Calculated properties

hydroxylated α-cristobalite SiO2(101) (4.9 OH/nm², single silanols), etch step (*O)3Si(CH3) + HF(g) + H2O(g) → (*O)2SiF(CH3) + *OH + H2O(g) (HF breaking the Si-O back bond, with H2O as the proton's relay), in-plane cell area of 1.63 nm² by rev-vdW-DF2//r2SCAN+rVV10 (remark: not checked against measurements) -> pre-reaction coadsorption energy of the two molecules (negative values indicate binding) -1.32 eV, reaction energy from separated reactants to separated products 0.70 eV, reaction energy E_rxn (separated reactants to separated products, best of the sites sampled) -0.38 eV, energy of the adsorbed products relative to the separated reactants 0.32 eV